First-principles data

Formula & Symmetry & Case & Theory & Remark & Result \\
\hline
C1 Li2 N2 & I4/mmm, No. 139 & point defect Si$_{N}$, 1 out of 18 & PBE & - & calculated widest gap near the Fermi level 2.028 eV; calculated gap between filled and empty levels 0.000 eV \\
ordered Cs$_{0.5}$Rb$_{0.5}$H & R$\bar{3}$m, No. 166 & - & HSE06 & - & calculated widest gap near the Fermi level 3.455 eV; calculated gap between filled and empty levels 3.455 eV \\
ordered W$_{0.5}$Mo$_{0.5}$S$_2$ & - & point defect Cl$_{S}$ (next to 1 Mo and 2 W) in a sheet, 1 out of 24 & GFN1-xTB (tight binding) & doubtful: this method may have relaxed the cell to another structure than the given one & calculated widest gap near the Fermi level 0.905 eV \\
Bi3 S6 Sb1 & - & point defect Pb$_{Bi}$ (site 2 of 3) in a sheet, 1 out of 6 & PBEsol & - & calculated widest gap near the Fermi level 0.600 eV; calculated gap between filled and empty levels 0.000 eV \\